Simulation summary

[PBEsol ΔSCF on r2SCAN+rVV10 geometries] bare monoclinic HfO2(001), O atom (bonded to C and Si; one of 2 alike) of intact adsorbed Si(OEt)4, coverage 0.95 per nm² (remark: its lab check passed, but had no case like this; the surface is metastable, as it has a lower form; partly dissociated, with a bond stretched by over 18%; at best metastable, as a reacted form is lower): binding energy E_b of the oxygen 1s level with respect to the vacuum level of the surface without adsorbates (calibrated to one measured line) = 537.72 eV, XPS chemical shift of O 1s from the substrate component = 1.53 eV
[HSE06 ΔSCF on r2SCAN+rVV10 geometries] (010)-oriented β-Ga2O3 with a hydroxylated surface (terminal OH: 5.8 × 10¹⁴ cm⁻², bridging OH: 5.8 × 10¹⁴ cm⁻²), surface O atom (bonded to 2 Ga, and to Zn of the adsorbate; 2.0 Å below the adsorbate-free surface's top heavy atom) beside the adsorbed product of the step O-ZnEt* + H2O → O-Zn(OH)* + C2H6 (earlier: ZnEt2 binds at O-H and loses Et as C2H6), coverage 0.73 per nm² (remark: its lab check passed, but had no case like this; the product may have lower forms): binding energy E_b of the oxygen 1s level with respect to the vacuum level of the surface without adsorbates (calibrated to one measured line) = 535.25 eV, XPS chemical shift of O 1s from the substrate component = -0.50 eV